Calculated properties

GGA-PBEsol run on HfSiGe2O8 (Cmmm) finished: transverse speed of sound in a polycrystal = 4.401 km/s, elastic Debye temperature = 681.2 K